| Compound | Space group | System | Method | Remark | Lattice thermal conductivity at 300 K (free paths limited by boundaries to 20 nm) [W/(m K)] | Lattice thermal conductivity at 300 K (free paths limited by boundaries to 100 nm) [W/(m K)] | Lattice thermal conductivity at 300 K (free paths limited by boundaries to 1000 nm) [W/(m K)] |
|---|---|---|---|---|---|---|---|
| 3C-SiC | F-43m | Sn dopant on a C site, neutral point defects, number density 1·10²⁰ cm⁻³ | PBEsol (partly with r²SCAN force constants) + T-matrix and Boltzmann transport | the same calculation in r2SCAN missed its lab check; may not be converged in the phonon mesh | 27.8 | 57.9 | 89.5 |